HSE06 hybrid DFT run on Sr2LuSbO6 in P21/c finished: heat of formation = -2.8 eV per atom
r2SCAN meta-GGA run on Th2CO in R-3m finished: theoretical VBM–CBM gap = 0.0 eV
r2SCAN with independent particles and HSE06's gap, at long wavelengths run on stibiocolumbite (NbSbO4) finished: independent-particle birefringence Δn in the long-wavelength limit = 0.039, static refractive index in the independent-particle approximation = 2.31 [measured: refractive index 2.3977 (stibiocolumbite, single crystal, at 589 nm, least principal value)]
DD-RSH-CAM with spin-orbit coupling run on Ca2AsCl in R-3m finished: theoretical energy by which the lowest direct gap exceeds the band gap with the DD-RSH-CAM functional = 0.00 eV